Simulation summary

## C8H6O4S2W in P-1
r²SCAN+rVV10 results
electron mass (at 6° from the normal to the bc plane): 3.6 m_e
electron mass (at 6° from [011]): 6.3 m_e
electron mass (at 23° from b): 20 m_e

## C9H6CrO3 (benzene chromium tricarbonyl) in P2_1/m
r²SCAN+rVV10 results
electron mass (at 19° from a): 2.1 m_e
electron mass (along b): 2.6 m_e
electron mass (at 19° from the normal to the ab plane): 8.1 m_e